Crystal & Theory & Remark & Result \\
\hline
Al(001)/Ta-terminated TaN(10−12) (tungsten carbide structure) & r²SCAN+rVV10 & this method failed its lab check & work of separation W$_{sep}$ 3.08 J/m^2; W$_{ad}$ (capped at 2γ_metal) 2.39 J/m^2; angle of contact 0 ° \\
BP(110) grown on Cu$_{2}$GeSe$_{3}$(010) & r²SCAN+rVV10 & - & work of separation W$_{sep}$ 1.25 J/m^2; minimum interfacial distance 2.04 Å; interfacial dipole 0.51 eV \\